Simulation summary

CrLiO₆Tc₂ (R3, #146) by r²SCAN+U => average volume per atom 10.3 Å³/atom
Fe₂NiO₄ (Pmma, #51), (001) slab by r²SCAN+U => surface energy σ 1.35 J/m2
NaFeO2 (R32) by r²SCAN => modulus of rigidity (G) 23 GPa, Young modulus 62 GPa
AlMoO₄ (Cmmm, #65) by r²SCAN => magnetic moment per atom 0.00 μB/atom
Ba₂GeO₆Th (Fm3̄m, #225) by r²SCAN => formation energy per atom -3.03 eV/atom
Al₂MgSe₄ (I4̄, #82) by r²SCAN+rVV10 => D_calc 3.72 g/cc, energy above the convex hull of competing phases -20 meV atom⁻¹, crystal binding energy relative to isolated atoms 4.02 eV/atom
IrPtSnSiSb (P-3m1), no spin by r²SCAN+rVV10 => average volume per atom 19.2 Å³/atom
LiMnNiO₄ (Imma, #74), u: 13.0, double counting: following, bands: pbesol, kelvin: 600 by PBEsol+DMFT at 600 K with U = 13 eV => minimum of the magnetic-ion character at the VBM and at the CBM (DMFT, 0 if gapless or if the gap is set by a wide band) 0.00 %
In₂NbRuSn₃ (P4̄2₁m, #113) by r²SCAN => magnetic moment per atom 0.00 μB/atom
CaAlGe3 (P4/nmm) by r²SCAN => formation energy per atom -0.14 eV/atom
As₂NiS₄ (Fd3̄m, #227) by r²SCAN+rVV10 => average volume per atom 18.5 Å³/atom
InO₃V (Pbcm, #57) by r²SCAN+U => formation energy per atom -1.92 eV/atom
Au₂NbV₅ (P4̄m2, #115) by r²SCAN => modulus of rigidity (G) 83 GPa, Young modulus 214 GPa
ZnCO₃·5H₂O (P1̄, #2) by r²SCAN+rVV10 => modulus of rigidity (G) 14 GPa, Young modulus 35 GPa
YAuF6 (Cmme) by r²SCAN => formation energy per atom -2.78 eV/atom
C₂O₂YZr₃ (R3̄m, #166) by r²SCAN => D_calc 6.66 g/cc, energy above the convex hull of competing phases 141 meV atom⁻¹, crystal binding energy relative to isolated atoms 7.25 eV/atom, D(EF) 0.33 per eV per atom